Simulation summary

GGA-PBEsol gives NbW7 (P4/mmm, no. 123) a room-temperature resistivity of 5.3 μΩ·cm. GGA-PBEsol gives B2Ti2Zr (I4/mmm, no. 139) a room-temperature resistivity of 25.7 μΩ·cm. r²SCAN predicts that Be (P63/mmc) has a room-temperature resistivity of 3.3 μΩ·cm. In experiments on Be (P63/mmc), the resistivity is 4.2 μΩ cm (polycrystal, commercially pure grade, up to 1.5% BeO). GGA-PBEsol predicts that LiPdH (P4/mmm) has a room-temperature resistivity of 7.1 μΩ·cm. r²SCAN gives TaNbMoSi6 (P2) a room-temperature resistivity of 46.1 μΩ·cm. GGA-PBEsol gives AuSi3Sr (I4mm, no. 107) a room-temperature resistivity of 20.0 μΩ·cm. GGA-PBEsol predicts that BaZn2GeSi (I4mm) has a room-temperature resistivity of 27.8 μΩ·cm. r²SCAN gives TiIrSi (P-62m) a room-temperature resistivity of 148.5 μΩ·cm.